Simulation summary

* adlayer of RhCp on Rh(211), 1.78 nm² cell: rev-vdW-DF2 Φ(θ = 0.6 nm⁻²) 4.62 eV, mean Bader partial charge summed over each adsorbate, at 0.6 adsorbates per square nanometer 0.24 e, Φ(θ = 1.1 nm⁻²) 4.25 eV, mean Bader partial charge summed over each adsorbate, at 1.1 adsorbates per square nanometer 0.06 e, Φ(θ = 1.7 nm⁻²) 4.14 eV, mean Bader partial charge summed over each adsorbate, at 1.7 adsorbates per square nanometer -0.12 e
* vacancy-compensated La-doped Pca2₁ Hf0.5Zr0.5O2, La on 6.25% of cation sites and vacancies on 1.56% of O sites, (001) film at +3% biaxial strain, one quasi-random Hf15Zr15La2O63 cell, uniform polarization reversal with oxygen crossing the cation planes, through Pbcm: HSE06 on r2SCAN+rVV10 geometries calculated bandgap energy (at the transition state) 4.63 eV
* the gas-phase dissociative ionization e⁻ + TaCl2(OH) → TaCl(OH) + Cl⁺ + 2 e⁻: PBE0-D3(BJ)//ωB97X-D3(BJ) (remark: not checked against measurements; a ground state's spin is unsure) thermodynamic energy threshold E_thr at 0 K 17.79 eV
* the reaction CN* → C* + N* on Si-terminated Mo5Si3(110): r2SCAN+rVV10//rev-vdW-DF2 (remark: not checked against measurements) reaction energy at infinite separation of the adsorbed species 0.00 eV
* metal-insulator-metal structure with W(110) electrodes and an amorphous Al2O3 dielectric, model's only Al atom bonded to four W and three O in the amorphous Al2O3 in a stack: PBEsol on r2SCAN geometries (remark: atoms' shifts narrowly missed their lab check; one small model of the interface; the stack has a lower, rebuilt form; the shift's zero is unsure by a few tenths of an eV; the frozen core made Al's shifts 12% off in test molecules) initial-state Al 2p binding-energy shift (relative to the mean line 3 to 5.5 Å from the metal in the amorphous Al2O3) -0.67 eV
* TiAl3 (titanium trialuminide) (I4/mmm), bound C–vacancy pair, with the vacancy on the Ti site,, C next to 4 Al and 1 Ti, including the vacancy's formation, C taken from diamond, removed Ti referred to the pure element: r2SCAN+rVV10 on rescaled r2SCAN geometries (remark: not checked against measurements; a site further from the vacancy may bind it more) dissolution energy neglecting zero-point vibrations 3.52 eV
* MnP-type rhodium silicide: GGA-PBEsol (remark: not checked against measurements) e-ph coupling constant 0.314, transport electron-phonon coupling constant λ_tr along a 0.369, λ_tr (∥ b) 0.299, transport EPC constant λ_tr (c axis) 0.336, logarithmically averaged phonon energy ħω_log 14.7 meV
* Si–Si bond rupture in aqueous medium with HF as the etching species (silicon represented by the cluster Si(SiH3)2(OH)–SiH3), 2 further explicit waters, etchant at 1 mol/L, associative path: ωB97M-V/SMD//B3LYP-D4 (remark: this method missed its lab check) complexation free energy at 25 °C (reactant complex minus separated reactants) 21.9 kJ/mol, first transition-state Gibbs energy referenced to infinitely separated reactants (silicon–fluorine bond formation and 2 hydrogen transfers, 25 °C) 70.7 kJ/mol, G_rel of the intermediate (adduct, 25 °C, separated reactants as reference) 67.6 kJ/mol, TS2 free energy relative to the sum of the isolated reactants (Si-Si breaking, transfer of 2 H, T = 25 °C) 105.9 kJ/mol, ΔG of the product complex vs. separated reactants (25 °C) -87.1 kJ/mol
* gaseous SiF3(OH), name: trifluoro(hydroxy)silane: PBE0-D3(BJ)//ωB97X-D3(BJ) (remark: not checked against measurements) first vertical ionization energy 13.54 eV, adiabatic ionization energy (AIE) 12.66 eV
* the reaction 5 Zn(C2H5)2(g) + MoF5(g) → Mo(s) + 5 Zn(C2H5)F(g) + 5 C2H4(g) + 5/2 H2(g): RPBE//rev-vdW-DF2 (remark: this method missed its lab check, putting depositions too far uphill) ΔE_elec of reaction 2.25 eV, reaction free energy at 200 °C with each gas at 1 bar -2.57 eV, reaction free energy at 300 °C with each gas at 1 bar -3.42 eV, reaction free energy at 400 °C with each gas at 1 bar -4.27 eV
* free pair of neutral potassium and arsenic atoms, lowest electronic state found, classical scattering by the repulsive part of the potential, by centre-of-mass energy: scalar-relativistic LDA (remark: not checked against measurements) MTCS at 100 eV 3.84 Å², MTCS at 300 eV 2.26 Å², MTCS at 1000 eV 1.10 Å², MTCS at 3000 eV 0.541 Å²
* beta-Si3N4 (P63/m), O on N's site next to a vacancy of N, charge 0, on the N site with 3 Si at 1.73 Å and the N site with 3 Si at 1.73 to 1.74 Å, atom: N with 3 Si at 1.71 to 1.72 Å, 3.1 Å from the defect: r²SCAN (remark: the vacancy's electrons may be shared out unevenly) QTAIM atomic charge of N in the ground state -2.33 e, change in N Bader charge relative to the perfect crystal -0.02 e
* P_Al at the RhAl(110)/α-quartz SiO2(0001) coincidence interface with O-terminated SiO2, one solute atom per 1.25 nm², matched at 10:6 surface cells, rotated by 0°, SiO2 strained by 0.9% and -1.1%: GGA-PBEsol (remark: not checked against measurements; an idealized interface, with no sites tried inside the SiO2; the partner has distorted) E_seg,min (from a substitutional site in bulk RhAl, negative if bound) -1.60 eV
* amorphous InGaZnO4 (cooled at 3 K/ps), In atom (neighbours O at 2.05, 2.10, 2.14, 2.25 and 2.29 Å; H at 1.97 Å; nearest metal Ga at 2.96 Å; 1.97 Å from the defect) at an O vacancy holding two H (charge 0; as two H on metals; the missing O was bonded to 3 In and 1 Zn; nearest metals Zn at 1.9 Å, In at 2.2 Å, In at 2.2 Å, In at 2.3 Å and Ga at 3.1 Å): r²SCAN (remark: such values missed their lab check, which had only other elements; a learned potential made the glass) quadrupole coupling constant C_Q of ¹¹⁵In -155 MHz, EFG asymmetry parameter η 0.31
* LuAuIn (P-62m), r2SCAN structure: r²SCAN ρ₀λ product along a (constant mean free path approximation) 64.0 ×10⁻¹⁶ Ω m², c-axis ρ₀λ figure of merit in the constant-mean-free-path approximation 10.7 ×10⁻¹⁶ Ω m², resistivity times electron mean free path (same λ for all states, from the directional mean of the conductivity) 24.0 ×10⁻¹⁶ Ω m²
* interface between hcp Re(0001) and bcc W(110), listed from the bottom up, matched at 15:14 surface cells, strained by up to 0.7%, each crystal's close-packed rows turned from the last one's by 11°: RPBE (remark: the same calculation in r2SCAN missed its lab check; an idealized interface) work of adhesion between bottom Re and top W 4.52 J/m2
* reaction HF + SiHF(GeH3)2 → SiHF2(GeH3) + GeH4 in aqueous solution, undissociated molecules at 1 mol/L in pure water, no explicit solvent: ωB97M-V/SMD//B3LYP-D4 (remark: checked against only a few measurements; the continuum hydrates HF too weakly) Gibbs free energy change for the reaction at 25 °C -124.9 kJ/mol, change in electronic energy on reaction -117.1 kJ/mol
* non-crystalline In–Ga–Zn oxide with [In]:[Ga]:[Zn] = 2:1:1, O atom (bonded to 1 In, 1 Ga and 2 Zn; 3.95 Å from the defect) at interstitial H (charge +1; as a hydroxyl; nearest metals Zn at 2.6 Å, In at 2.6 Å, In at 2.6 Å, Zn at 3.0 Å and Ga at 3.0 Å): LAK on r2SCAN geometries (remark: such values missed their lab check; a learned potential made the glass) ¹⁷O QCC (C_Q) -1.76 MHz
* (100)-(2×1) Si0.5Ge0.5 with a single Cl on each dimer atom, after trading 1.6 Cl per nm² for F, 1.23 nm² cell: HSE06//r2SCAN+rVV10 (remark: one random arrangement of the alloy; r2SCAN+rVV10 missed its lab check on level shifts) modification-induced vacuum level shift, measured against the potential deep inside the slab 0.15 eV
* SiH3(NiPr2) bound to hydroxylated α-Al2O3(0001), areal density of bridging OH 15.3/nm², coverage 0.73 per nm², intact: r2SCAN+rVV10 substrate deformation energy E_def,sub 0.01 eV, E_def(adsorbate) 0.01 eV, adsorbate-slab interaction energy, excluding deformation energies -0.70 eV, ΔE_c,nl on adsorption (nonlocal dispersion term) -0.43 eV
* Ru(dmbd)(CO) adsorbed on Ru(10-15), dmbd: 2,3-dimethylbutadiene: optB88-vdW//rev-vdW-DF2 (remark: the same calculation in rev-vdW-DF2 missed its lab check) formation energy relative to Ru(s), CH4(g), H2O(g) and H2(g) 3.94 eV
* zinc-blende gallium antimonide, H(Sb): DD-RSH-CAM (remark: an unsure finite-size correction; a charge may not be stable; spin-orbit coupling matters here, and is left out) trap level E_t − E_v (2+/0) 0.05 eV, trap depth E_c − E_t (2+/0) 0.96 eV
* amorphous In-Ga-Zn oxide (In:Ga:Zn = 1:3:6), O atom (bonded to 4 Zn; 3.98 Å from the defect) at interstitial H (charge -1; as a hydroxyl; nearest metals Ga at 2.4 Å, Zn at 2.5 Å, Zn at 2.6 Å, Zn at 2.7 Å and Ga at 2.9 Å): r²SCAN (remark: not checked against measurements; a learned potential made the glass; metals trap two of the electrons, and in HSE06 such forms are almost never as stable as charge +1; includes a lasting rearrangement of the glass; without the cell's charged background, about 0.2 eV higher per unit of positive charge; with the core hole its sign may differ) O 1s binding energy shift in the initial-state approximation, relative to the O mean in the pristine film -0.19 eV, initial-state ΔBE(O 1s) vs. the same atom without the defect 0.12 eV
* Al7BN8 (Cm), Ta on Al's site, an ordered alloy, on the 4b site with 4 N neighbours at a mean 1.90 Å: DD-RSH-CAM (remark: spin-orbit coupling matters here, and is left out; less sure for a partly filled d or f shell) trap level E_t − E_v (2+/+) 3.84 eV, trap depth E_c − E_t (2+/+) 2.07 eV, trap level E_t − E_v (+/0) 4.11 eV, trap depth E_c − E_t (+/0) 1.81 eV, trap level E_t − E_v (0/-) 4.71 eV, trap depth E_c − E_t (0/-) 1.21 eV
* SiF4* on Si-terminated CoSi2(111): r2SCAN+rVV10//rev-vdW-DF2 (remark: the same calculation in rev-vdW-DF2 missed its lab check on binding energies) Gibbs free energy change on adsorption (harmonic) at 200 °C and 10 Pa 0.83 eV, Gibbs free energy change on adsorption (harmonic) at 300 °C and 10 Pa 1.03 eV, Gibbs free energy change on adsorption (harmonic) at 400 °C and 10 Pa 1.24 eV
* amorphous HfO2 with 6.7 OH per nm², C atom (in C5HF6O2; bonded to H and 2 C) of reacted hexafluoroacetylacetone (enol) (split into C5HF6O2 (on Hf) and H (on O)), coverage 0.84 per nm²: HSE06 ΔSCF on r2SCAN+rVV10 geometries (remark: its lab check passed, but had no case like this; one small patch, and a learned potential made the glass; other products may be lower) BE(C 1s) relative to E_vac of the surface prior to adsorption (single-line experimental calibration) 289.39 eV
* Mo3Al (Pm-3n), off-center F on the Mo site: LAK + defect scattering theory (remark: not checked against measurements) residual resistivity per atomic percent in the dilute limit 48.8 μΩ cm per at.%
* bilayer-stepped 4H-SiC(000-1), otherwise H-saturated, reaction SiH3CH3(g) → SiH2CH3* + H* (dissociative adsorption; SiH2CH3 goes to the C atom and H to the Si atom) at an atom of a step's edge and the lower terrace's nearest (bare Si and bare C), 2.62 nm² cell: r2SCAN+rVV10 (remark: this method missed its lab check on barriers; a barrierless path may exist; a lower path may exist; the saddle may be that of another motion) surface reaction barrier from the adsorbed reactant, E_act 0.01 eV, apparent activation energy (TS relative to the separated reactants) -0.58 eV, ΔE‡_rev 2.08 eV, overall barrier height, largest energy difference between any state and a later, higher one 0.01 eV
* the product complex of the gas-phase reaction SiCl(CH3)3 + Si(OH)3(Si(OH)3) → Si(CH3)3(Si(OH)3) + SiCl(OH)3, singlet; second reactant: a molecular model of an oxygen vacancy, which is an Si-Si bond; surface modeled: silica: PW6B95-D3(BJ)//ωB97X-D3(BJ) (remark: not checked against measurements) 298 K enthalpy referenced to the isolated reactants -37.7 kJ/mol
* Ga-doped SiGe (F-43m, 7.3×10²⁰ cm⁻³, 3.12% of Ge sites substituted), ordered alloy, periodic array of neutral dopants, at the undoped r2SCAN lattice, no spin-orbit coupling: LAK on r2SCAN geometries (remark: not checked against measurements) shift of the valence band maximum on doping, referenced to the host atomic cores 0.110 eV, VBM spectral weight 97 %, Ga contribution to the valence band maximum 3.7 %, change in CBM energy due to doping, with the host atom cores as reference 0.058 eV, Bloch character retained by the conduction band edge 99 %, Ga-projected weight of the conduction-band edge 0.9 %
* SiO2 on the polar planes of SiC (4H polytype), C atom (bonded to 1 C at 1.29 Å and 3 Si at 1.95 to 2.04 Å; bonded to the added C; 3.4 Å into the 4H-SiC from the interface at the C face (000-1) of 4H-SiC) at interstitial C (charge +2; 2.3 Å into the 4H-SiC from the interface at the C face (000-1) of 4H-SiC) in a stack: HSE (remark: one small model of the interface) IAO-derived net atomic charge q(C) in the ground state -0.60 e
* gaseous GaMe2(vinyl), name: dimethyl(vinyl)gallium: binary-encounter-Bethe (BEB) theory on Hartree-Fock orbitals with an ωB97M-V threshold (remark: not checked against measurements) total electron impact ionisation cross-section at 10 eV 0.0646 Å², total electron impact ionisation cross-section at 12 eV 0.742 Å², total electron impact ionisation cross-section at 15 eV 2.03 Å², total electron impact ionisation cross-section at 20 eV 5.20 Å², total electron impact ionisation cross-section at 30 eV 9.59 Å², total electron impact ionisation cross-section at 50 eV 13.2 Å²